When the gas-phase dissociative ionization e⁻ + HfCl4(thf) → HfCl4 + THF⁺ + 2 e⁻ (thf: tetrahydrofuran) is calculated with B2GP-PLYP-D3(BJ)//ωB97X-D3(BJ) (remark: not checked against measurements), the 0 K thermochemical limit for the reaction is 10.39 eV. When interstitial rhodium (Rhᵢ) in Si (spin-polarized, total moment 2 μB at charge state +1 and 1 μB at charge state 0) is calculated with HSE06 (remark: from an extrapolated curve; such barriers missed their lab check, and real ones can be far lower), the classical hole-capture energy barrier from the crossing of the configuration-coordinate curves, initial charge 0 is 0.03 eV. When SiH2F2 adsorbed on Mo(321) is calculated with r2SCAN+rVV10//rev-vdW-DF2 (remark: the same calculation in rev-vdW-DF2 missed its lab check; some starts fell apart, so it may be short-lived), the adsorbate binding energy (negative = attractive) is -2.33 eV and the E_form (ref. HF(g), SiH₄(g), H₂(g)) is -4.94 eV. We ran r2SCAN with semicore states on an O atom (bonded to 3 In and 1 Zn at 2.00 to 2.24 Å) in amorphous phase of In-Ga-Zn-O with 3:1:2 cation stoichiometry (quenched sample no. 4, free of defects) (remark: such values missed their lab check; a learned potential made the glass; the sign means little, as η is near 1) and found that its electric quadrupole coupling constant C_Q of the O-17 nucleus is -2.62 MHz. When the reaction SiBr3Cl* → SiBr3* + Cl* on Si-terminated tetragonal WSi2(112) is calculated with optB88-vdW//rev-vdW-DF2 (remark: not checked against measurements), the ΔE_rxn (species adsorbed separately) is -1.60 eV. We ran r2SCAN on an O atom (of a hydroxyl; neighbours Ga at 1.95 Å (which has 3 O), In at 2.15 Å (6 O); H at 0.988 Å; 0.99 Å from the defect) at interstitial H (charge -1; as a hydroxyl; nearest metals Ga at 2.4 Å, In at 2.7 Å, In at 2.8 Å, Ga at 3.1 Å and Zn at 3.4 Å) in amorphous In-Ga-Zn oxide (In:Ga:Zn = 1:3:2) (remark: not checked against measurements; a learned potential made the glass; metals trap two of the electrons, and in HSE06 such forms are almost never as stable as charge +1; without the cell's charged background, about 0.2 eV higher per unit of positive charge; with the core hole its sign may differ) and found that its initial-state ΔBE(O 1s) vs. the O mean in the defect-free film is 0.30 eV and its initial-state chemical shift of the O 1s XPS binding energy from the same atom's defect-free value is 0.75 eV. When the aqueous conversion of [Cu(CN)(H2O)4]⁺ (square pyramidal, doublet, ligand bound by 1 C) to [Cu(CN)(H2O)5]⁺ (octahedral, doublet, ligand bound by 1 C) (balanced by liquid water; ligand, in any protonation state: cyanide) is calculated with r2SCAN-D4/SMD//B3LYP-D4 with no outer waters (remark: not checked against measurements), the standard Gibbs energy difference (products − reactants) at 25 °C is 0.2 kJ/mol. When the gas-phase dissociative electron attachment e⁻ + TaCl3(NEtMe) → TaCl2(NEtMe)⁻ + Cl is calculated with PBE0-D3(BJ)//ωB97X-D3(BJ) (remark: not checked against measurements; a ground state's spin is unsure), the 0 K thermochemical limit for the reaction is 3.93 eV. We ran r2SCAN+rVV10 on EtCpH adsorbed on bare Cu(111) (molecular adsorption, coverage 1.14 nm⁻²) (remark: this method missed its lab check) and found that its electronic adsorption energy ΔE_ads, exothermic negative is -1.08 eV. When the gas-phase ion-pair formation e⁻ + Hf(iPr)(OMe)3 → Hf(OMe)3⁺ + iPr⁻ + e⁻ is calculated with r2SCAN-D4//ωB97X-D3(BJ) (remark: not checked against measurements), the 0 K thermochemical limit for the reaction is 9.10 eV. We ran a mean-field microkinetic model on rev-vdW-DF2 (worse than guessing on published processes) on thermal ALD of Rh on Rh(111) from RhF6, then SiH4 (doses: 10 Pa for 2 s then 100 Pa for 10 s, with 5 s purges) (remark: this model missed its lab check; some by-products' volatility is assumed; saturation is unsure, as dense layers rebuild the surface; the precursor may go on decomposing, so the real window may end far lower; the film may be impure; by-products leave only because the model's crowding weakens their binding; near this end, the outcome rests on a by-product's vapour pressure, which is very unsure) and found that its lower limit of the ALD temperature window (scanned from 50 to 400 °C) is 100 °C. When CHNH₂* dissociation to NH₂* + CH* on Al₃Ti(110)-Al is calculated with harmonic transition-state theory on optB88-vdW//rev-vdW-DF2 (remark: the same calculation in rev-vdW-DF2 missed its lab check on barriers), the log10(k_f/s⁻¹) at 200 °C is 8.7, the log10(k_f/s⁻¹) at 300 °C is 9.6, the log10(k_f/s⁻¹) at 400 °C is 10.2 and the log10 of the backward rate constant in site⁻¹ s⁻¹ at 300 °C and unit coverages is -2.3. When the 180° domain wall parallel to (213̄0) in GaN (wurtzite, P6_3mc) (an IDB* broken by a kink at every 2.5 cells, which steps forward by shifting these kinks along, with both directions across the polar axis strained by +5%) is calculated with LDA on r2SCAN+rVV10 geometries (remark: not checked against measurements), the domain wall energy density is 286.1 mJ/m² and the domain-wall migration barrier per unit area is 148.8 mJ/m². We ran harmonic transition-state theory on rev-vdW-DF2 on the reaction Ru(cymene)* → Ru* + cymene* on Ru(10-11) (cymene: p-cymene) (remark: this method missed its lab check on barriers; the path may rise further; only an estimate, as no saddle converged) and found that its log10(k_f/s⁻¹) at 200 °C is 1.8, its log10(k_f/s⁻¹) at 300 °C is 3.8, its log10(k_f/s⁻¹) at 400 °C is 5.2 and its log10 of the backward rate constant in site⁻¹ s⁻¹ at 300 °C and unit coverages is 0.9. When layered hexagonal phase of AlN containing beryllium at 12.5% and silicon at 12.5% of the cation sites, constrained to stay flat (fully relaxed Al₃₆Be₆Si₆N₄₈ supercell, one special quasi-random structure) is calculated with PBEsol (remark: not checked against measurements), the energy difference from the wurtzite phase, E − E_wurtzite is 233.1 meV per formula unit. We ran RPBE at r2SCAN's lattice on hafnium replacing silicon neighboring carbon replacing silicon (HfSi–CSi) in β-Si₃N₄ (charge +1, C1 symmetry, local vibrational mode: the highest of 3, mainly a stretch of N-C) and found that its harmonic vibrational frequency is 1365 cm-1. We ran harmonic transition-state theory on RPBE//rev-vdW-DF2 on SiF₄* → SiF₃* + F* on Si-terminated tetragonal MoSi₂(112) with 7.3 preadsorbed Si atoms/nm² (1.24 nm² of surface per periodic cell) (remark: the search may have missed a lower arrangement of the layer; the reactant is unbound in this method, so this means little) and found that its log10(k_f/s⁻¹) at 200 °C is 1.6, its log10(k_f/s⁻¹) at 300 °C is 3.3 and its log10(k_f/s⁻¹) at 400 °C is 4.5. When SiH4 adsorbed on amorphous HfO₂ surface bearing 6.7 OH groups per nm² (cell footprint 1.19 nm²) is calculated with transition-state theory on ωB97M-V//r2SCAN+rVV10 (remark: not checked against measurements; one patch of a glass that a learned potential made), the E_a(molecular desorption, 250 °C) in the Arrhenius rate law is 0.34 eV, the decadic logarithm of the molecular desorption rate constant in s⁻¹ at 150 °C is 10.2, the decadic logarithm of the molecular desorption rate constant in s⁻¹ at 250 °C is 11.0, the decadic logarithm of the molecular desorption rate constant in s⁻¹ at 350 °C is 11.5 and the decadic logarithm of the molecular desorption rate constant in s⁻¹ at 450 °C is 11.9. When MoO2Cl2 adsorbed on a full inhibitor layer of aniline (bound by aniline + OH* → C6H6N* + H2O; 2.3 per nm²) on hydroxylated monoclinic ZrO2(-111), with 4.5 bridging OH per nm² (1.33 nm² cell, gas at 10 Pa) is calculated with transition-state theory on r2SCAN+rVV10 (remark: not checked against measurements; with estimated vibrations), the lg θ_eq for molecular adsorption at 400 °C, with no reactions considered is 0.0. When the (0001) SF with the Zhdanov sequence (2,3) in SiC (P6₃mc, #186) (polytype 6H (Ramsdell), Zhdanov stacking sequence running towards the Si face) is calculated with HSE06 on r2SCAN geometries (remark: not checked against measurements), the fault energy per unit area is -0.3 mJ/m². When interstitial ruthenium (Ruᵢ) in corundum (Al₂O₃) (spin-polarized, total moment 2 μB at charge state +4 and 1 μB at charge state +3) is calculated with r2SCAN (remark: the same atoms are lower as another defect; it has rearranged away from the named sites; an unsure charge correction; such values missed their lab check), the reorganisation energy λ for q = +4, starting at the q = +3 equilibrium geometry is 0.95 eV, the mean number of phonons emitted (Huang–Rhys factor) on relaxing in charge state +4 from the charge +3 geometry is 12, the 1D effective phonon energy ħΩ, charge +4, +4/+3 CCD is 65 meV, the reorganisation energy λ for q = +3, starting at the q = +4 equilibrium geometry is 1.01 eV, the mean number of phonons emitted (Huang–Rhys factor) on relaxing in charge state +3 from the charge +4 geometry is 13 and the 1D effective phonon energy ħΩ, charge +3, +4/+3 CCD is 68 meV. We ran PBEsol + defect scattering theory on interstitial oxygen (Oᵢ) in Al₄Ca (I4/mmm, #139) (remark: not checked against measurements) and found that its orientationally averaged specific residual resistivity (dilute limit) is 27.3 μΩ cm per at.%. When the ligand transfer F* + Si(CH3)4 → CH3* + SiF(CH3)3, which hands CH3 to a top Al atom (originally bonded to 5 F) on amorphous AlF3 (1.39 nm² cell) is calculated with transition-state theory on HSE06-D3(BJ)//r2SCAN+rVV10 (remark: r2SCAN+rVV10 missed its lab check on barriers; a lower path may exist; one site of one small amorphous model), the log10 of the rate coefficient in s⁻¹ for crossing the activation barrier from the adsorbed state, 150 °C is -12.1, the log10 of the rate coefficient in s⁻¹ for crossing the activation barrier from the adsorbed state, 250 °C is -7.5 and the log10 of the rate coefficient in s⁻¹ for crossing the activation barrier from the adsorbed state, 350 °C is -4.4. When the gas-phase dissociative electron attachment e⁻ + SeHEt → SeEt + H⁻ is calculated with r2SCAN-D4//ωB97X-D3(BJ) (remark: not checked against measurements), the 0 K thermochemical limit for the reaction is 2.48 eV.